C18H4Cl4N4S4 [P-1], at 2 GPa; r²SCAN+rVV10; computed band gap 1.23 eV
Pb<sub>3</sub>STe<sub>2</sub> [P-3m1]; DFT (r2SCAN); computed band gap 0.91 eV
TaV<sub>5</sub>Rh<sub>2</sub> [P-4m2]; hybrid DFT (HSE06); computed band gap 0.00 eV
LaLu2TaO7 [Cmcm], -0.75% biaxial strain in the (001) plane; hybrid DFT (HSE06); computed band gap 5.13 eV
Cd3HgTe4 [Amm2]; PBE0-1/3; computed band gap 2.10 eV; vs experimental value: Cd0.75Hg0.25Te (alloy, F-43m): optical gap 1.03 eV (film, electrodeposited, annealed at 300 C, optical absorption)
CdBi<sub>2</sub> [P-3m1]; PBEsol+D3; computed band gap 0.00 eV
KBaMo<sub>6</sub>Te<sub>6</sub> [P-6]; r²SCAN+SOC; computed band gap 0.00 eV
TiTa2Al2 [P4/mbm], on the lattice of TiMo2Al2; HSE12; computed band gap 0.00 eV
CS14 [R-3m], at 0.5 GPa; DD-RSH-CAM; computed band gap 4.45 eV
BaPbAu<sub>2</sub>As<sub>2</sub> [P-3m1], +1.6% isotropic strain within the (11-20) plane; LAK; computed band gap 0.00 eV
AgNa<sub>4</sub>Cl<sub>5</sub> [Immm], in the KNa<sub>4</sub>Cl<sub>5</sub> lattice; TASK; computed band gap 4.65 eV
CsNa<sub>2</sub>As [Fm-3m]; GW (G0W0@PBE); computed band gap 1.20 eV
Cd<sub>2</sub>LuPt [Cmcm]; AM05; computed band gap 0.00 eV
Ti<sub>8</sub>Fe<sub>6</sub>IrRh [I4/mmm]; DFT (PBEsol); computed band gap 0.00 eV
FeCoB<sub>2</sub> [P1]; DFT (r2SCAN) (remark: doubtful); computed band gap 0.00 eV
IrRu<sub>3</sub> [Pm-3m]; hybrid DFT (HSE06); computed band gap 0.00 eV
Pt<sub>4</sub>Ag<sub>3</sub>Sn [I4/mmm], -2.4% isotropic strain within the (110) plane; DFT (PBEsol); computed band gap 0.00 eV
wurtzite-stannite Cu<sub>2</sub>HgGeS<sub>4</sub>, under 8 GPa; r²SCANh; computed band gap 1.38 eV; vs experimental value: Cu2HgGeS4 (high-temperature orthorhombic, Pmn21) at ambient pressure: band gap 1.6 eV
Pb<sub>4</sub>Sn<sub>2</sub>S<sub>3</sub>Se<sub>3</sub> [Cm], -0.5% isotropic strain within the (100) plane; hybrid DFT (HSE06); computed band gap 0.58 eV
K<sub>3</sub>SiH<sub>7</sub> [P4/mbm]; DFT (PBEsol); computed band gap 2.90 eV
Ni<sub>2</sub>Sn<sub>3</sub> [P-3m1]; DFT-LDA; computed band gap 0.00 eV
Zn<sub>5</sub>CdGeO<sub>8</sub> [Immm], in the Zn<sub>5</sub>CdSnO<sub>8</sub> lattice; WC; computed band gap 0.38 eV
monoclinic AlNbO4 [C2/m]; AM05; computed band gap 3.60 eV
Sc<sub>2</sub>NbMo<sub>3</sub> [R-3m]; PBEsol+DMFT; computed band gap 0.00 eV
Ta<sub>2</sub>WTiSe<sub>8</sub> [P-6m2]; r²SCAN+D3(BJ); computed band gap 0.00 eV
Sb<sub>4</sub>Te<sub>3</sub> [R-3m], under uniaxial strain of -4.5% in the [11-20] direction; r²SCAN+D4; computed band gap 0.00 eV
CrRh<sub>6</sub>Sn [P4/mmm]; PBEsol+DMFT; computed band gap 0.00 eV
Au<sub>2</sub>PdSn<sub>4</sub> [R-3m]; HSE03+SOC; computed band gap 0.00 eV
CoAg<sub>3</sub>Cu<sub>4</sub> [P2/m]; hybrid DFT (HSE06); computed band gap 0.00 eV
Hf<sub>3</sub>ZrS<sub>8</sub> [R-3m], in the Hf<sub>3</sub>VS<sub>8</sub> lattice; rev-vdW-DF2; computed band gap 0.45 eV
Rb<sub>2</sub>K<sub>2</sub>CdP<sub>2</sub> [R-3m]; PBEsol+D3; computed band gap 0.79 eV
Pt<sub>4</sub>NiCu<sub>5</sub> [P4/mmm], +2% equibiaxial strain in (001), other strain components zero; DFT (r2SCAN); computed band gap 0.00 eV